DFT results

| formula | system | functional | remark | result |
|---|---|---|---|---|
| amorphous form of InGaZnO4 | Ga atom (neighbours O at 1.89, 1.91, 1.94 and 1.99 Å; H at 1.67 Å; nearest metal Ga at 2.88 Å; 1.67 Å from the defect) at interstitial H (charge -1; as H on metal; nearest metals Ga at 1.7 Å, Zn at 1.7 Å, Zn at 2.7 Å, Ga at 3.3 Å and Ga at 3.3 Å) | r2SCAN ΔSCF | not checked against measurements; a learned potential made the glass; usually not the lowest form at this charge; includes a lasting rearrangement of the glass; without the cell's charged background, about 0.2 eV higher per unit of positive charge | gallium 2p core-level binding energy minus its mean value in the film without defects -0.02 eV |
| amorphous oxide of Ga and Zn in the atomic ratio 5:1 | Ga atom (with a share of the trapped electrons; neighbours O at 1.84, 1.86 and 1.89 Å; nearest metal Ga at 2.83 Å; 1.71 Å from the defect) at an O vacancy (charge 0; the missing O was bonded to 2 Ga and 1 Zn; nearest metals Zn at 1.6 Å, Ga at 1.7 Å, Ga at 1.7 Å, Ga at 3.2 Å and Ga at 3.7 Å) | r2SCAN ΔSCF | not checked against measurements; a learned potential made the glass | gallium 2p core-level binding energy minus its mean value in the film without defects -0.03 eV |
| amorphous In-Ga-Zn oxide (In:Ga:Zn = 2:3:1) | Ga atom (neighbours O at 1.85, 1.86, 1.93 and 1.94 Å; H at 1.87 Å; nearest metal Zn at 2.86 Å; 1.87 Å from the defect) at interstitial H (charge -1; as H on metal; nearest metals Ga at 1.9 Å, In at 1.9 Å, Ga at 3.0 Å, Ga at 3.2 Å and Ga at 3.3 Å) | r2SCAN ΔSCF | not checked against measurements; a learned potential made the glass; usually not the lowest form at this charge; without the cell's charged background, about 0.2 eV higher per unit of positive charge | gallium 2p core-level binding energy minus its mean value in the film without defects -0.07 eV |
| amorphous oxide of In and Ga in the atomic ratio 1:1 | Ga atom (with a share of the trapped electrons; neighbours O at 1.85, 1.89 and 1.96 Å; nearest metal In at 2.63 Å; 1.43 Å from the defect) at an O vacancy (charge 0; the missing O was bonded to 1 In and 2 Ga; nearest metals Ga at 1.4 Å, In at 1.9 Å, Ga at 2.2 Å, In at 3.6 Å and Ga at 3.7 Å) | r2SCAN ΔSCF | not checked against measurements; a learned potential made the glass | gallium 2p core-level binding energy minus its mean value in the film without defects -0.33 eV |
| amorphous form of Ga2O3 | Ga atom (with a share of the trapped electrons; neighbours O at 1.94, 1.97, 2.01 and 2.04 Å; nearest metal Ga at 2.52 Å; 1.43 Å from the defect) at an O vacancy (charge 0; the missing O was bonded to 3 Ga; nearest metals Ga at 1.4 Å, Ga at 1.7 Å, Ga at 2.3 Å, Ga at 3.3 Å and Ga at 3.4 Å) | r2SCAN ΔSCF | not checked against measurements; a learned potential made the glass; includes a lasting rearrangement of the glass | gallium 2p core-level binding energy minus its mean value in the film without defects -0.81 eV |
| In-Ga-Zn oxide (amorphous, 1:3:2 metal atomic ratio) | Ga atom (with a share of the trapped electrons; neighbours O at 1.86, 1.87 and 1.92 Å; nearest metal Zn at 2.62 Å; 1.54 Å from the defect) at an O vacancy (charge 0; the missing O was bonded to 2 Ga and 1 Zn; nearest metals Ga at 1.5 Å, Ga at 1.5 Å, Zn at 2.0 Å, Ga at 2.9 Å and Zn at 3.5 Å) | LAK ΔSCF on r2SCAN geometries | not checked against measurements; a learned potential made the glass | gallium 2p core-level binding energy minus its mean value in the film without defects 0.07 eV |
| amorphous oxide of In and Ga in the atomic ratio 2:1 | Ga atom (neighbours O at 1.86, 1.91, 1.91 and 2.00 Å; H at 1.77 Å; nearest metal In at 3.01 Å; 1.77 Å from the defect) at an O vacancy holding two H (charge 0; as two H on metals; the missing O was bonded to 1 In and 2 Ga; nearest metals Ga at 2.0 Å, Ga at 2.1 Å, In at 2.4 Å, In at 2.9 Å and Ga at 3.6 Å) | LAK ΔSCF on r2SCAN geometries | not checked against measurements; a learned potential made the glass | gallium 2p core-level binding energy minus its mean value in the film without defects 0.00 eV |
| CuAu-I ordered In0.5Ga0.5As | Ag-on-Ga substitution, In and Ga in alternate (001) planes (the real alloy is mostly random), charge -2, atom: Ga with 4 As at 2.41 to 2.50 Å, 4.2 Å from the defect | r2SCAN ΔSCF | such values missed their lab check, which had only other elements; one k-point can split like atoms by about 0.3 eV | Ga 2p core-level binding energy shift from the defect-free crystal -0.55 eV; Ga 2p BE shift due to initial-state effects, relative to the perfect lattice -0.53 eV; core-hole screening component of the gallium 2p XPS chemical shift vs. the defect-free crystal -0.02 eV |
| amorphous In-Ga-Zn oxide (In:Ga:Zn = 3:1:1) | Ga atom (with a share of the trapped electrons; neighbours O at 1.84, 1.87 and 1.88 Å; nearest metal In at 2.60 Å; 2.95 Å from the defect) at an O vacancy holding one H (charge -1; as H on metal; the missing O was bonded to 3 In and 1 Zn; nearest metals In at 2.0 Å, Zn at 2.2 Å, In at 2.3 Å, In at 2.3 Å and Ga at 3.0 Å) | r2SCAN ΔSCF | not checked against measurements; a learned potential made the glass; it may ionize in a larger cell; metals trap two of the electrons, and in HSE06 such forms are almost never as stable as charge +1; includes a lasting rearrangement of the glass; without the cell's charged background, about 0.2 eV higher per unit of positive charge | gallium 2p core-level binding energy minus its mean value in the film without defects -0.83 eV |
| In-Ga-Zn oxide (amorphous, 1:4:1 metal atomic ratio) | Ga atom (neighbours O at 1.79, 1.80, 1.89 and 1.91 Å; nearest metal In at 2.80 Å; 2.71 Å from the defect) at an O vacancy (charge +2; the missing O was bonded to 3 Ga; nearest metals Ga at 2.4 Å, Ga at 2.7 Å, Ga at 2.9 Å, Ga at 3.3 Å and Ga at 3.5 Å) | LAK ΔSCF on r2SCAN geometries | not checked against measurements; a learned potential made the glass; without the cell's charged background, about 0.2 eV higher per unit of positive charge | gallium 2p core-level binding energy minus its mean value in the film without defects 0.38 eV |
| amorphous oxide of Ga and Zn in the atomic ratio 1:2 | Ga atom (with a share of the trapped electrons; neighbours O at 1.89, 2.01 and 2.04 Å; nearest metal Zn at 2.61 Å; 1.65 Å from the defect) at an O vacancy holding one H (charge -1; as H on metal; the missing O was bonded to 1 Ga and 3 Zn; nearest metals Ga at 1.7 Å, Zn at 1.9 Å, Zn at 2.1 Å, Zn at 2.3 Å and Ga at 3.5 Å) | LAK ΔSCF on r2SCAN geometries | not checked against measurements; a learned potential made the glass; metals trap two of the electrons, and in HSE06 such forms are almost never as stable as charge +1; without the cell's charged background, about 0.2 eV higher per unit of positive charge | gallium 2p core-level binding energy minus its mean value in the film without defects -0.40 eV |
| Al2O3 on GaN(0001) | Ga atom (bonded to 2 O at 1.84 to 1.97 Å and 2 N at 1.94 to 1.95 Å; 2.1 Å from the defect's centre; 0.3 Å into the GaN from the interface at the Ga face (0001) of GaN) at interstitial H (charge +1; 1.3 Å into the GaN from the interface at the Ga face (0001) of GaN) in a stack | PBEsol ΔSCF on HSE06 geometries | atoms' shifts narrowly missed their lab check; one small model of the interface; the glass has partly ordered | XPS binding-energy shift of Ga 2p from the same atom's defect-free value 0.91 eV; initial-state contribution to the Ga 2p core-level shift relative to the same atom without the defect 0.87 eV; final-state term of ΔE_B(Ga 2p) relative to the same atom in the defect-free model 0.04 eV |
| amorphous oxide of In and Ga in the atomic ratio 3:1 | Ga atom (neighbours O at 1.89, 1.89, 1.91 and 1.99 Å; H at 1.86 Å; nearest metal In at 3.10 Å; 1.86 Å from the defect) at an O vacancy holding two H (charge +2; as one H on metal and a hydroxyl; the missing O was bonded to 3 In and 1 Ga; nearest metals Ga at 2.0 Å, In at 2.1 Å, In at 2.2 Å, In at 2.4 Å and In at 3.6 Å) | HSE06 ΔSCF on r2SCAN geometries | not checked against measurements; a learned potential made the glass; without the cell's charged background, about 0.2 eV higher per unit of positive charge | gallium 2p core-level binding energy minus its mean value in the film without defects 0.30 eV |
| amorphous oxide of In and Ga in the atomic ratio 1:5 | Ga atom (with a share of the trapped electrons; neighbours O at 1.86, 1.88 and 1.91 Å; nearest metal Ga at 2.38 Å; 1.92 Å from the defect) at an O vacancy holding one H (charge -1; as H on metal; the missing O was bonded to 3 Ga; nearest metals Ga at 1.4 Å, Ga at 1.9 Å, Ga at 2.0 Å, Ga at 3.2 Å and Ga at 3.5 Å) | HSE06 ΔSCF on r2SCAN geometries | not checked against measurements; a learned potential made the glass; metals trap two of the electrons, and in HSE06 such forms are almost never as stable as charge +1; without the cell's charged background, about 0.2 eV higher per unit of positive charge | gallium 2p core-level binding energy minus its mean value in the film without defects -0.90 eV |
| Al0.25Ga0.75As grown pseudomorphically on GaAs(001) | Ga atom (bonded to 1 Ga at 2.37 Å and 3 As at 2.48 to 2.50 Å; bonded to the added Ga; 6.3 Å into the Al0.25Ga0.75As from the interface) at Ga on As's site (charge -2; 5.0 Å into the Al0.25Ga0.75As from the interface) in a stack | HSE06 ΔSCF | atoms' shifts narrowly missed their lab check; one small model of the interface; the alloy is an ordered stand-in; includes this model's interface dipole | Ga 2p XPS peak shift towards higher binding energy from the mean peak position inside defect-free GaAs -1.25 eV |
| Al0.25Ga0.75N grown pseudomorphically on GaN(0001) | Ga atom (bonded to 3 N at 1.89 to 1.90 Å; 2.1 Å from the defect's centre; 0.9 Å into the GaN from the interface at the Ga face (0001) of GaN) at an N vacancy with added H (charge +2; 1.4 Å into the GaN from the interface at the Ga face (0001) of GaN) in a stack | PBEsol ΔSCF on HSE06 geometries | atoms' shifts narrowly missed their lab check; one small model of the interface; the alloy is an ordered stand-in; the passivant doesn't stay bonded at the defect | XPS binding-energy shift of Ga 2p from the same atom's defect-free value 1.21 eV; initial-state contribution to the Ga 2p core-level shift relative to the same atom without the defect 1.42 eV; final-state term of ΔE_B(Ga 2p) relative to the same atom in the defect-free model -0.21 eV |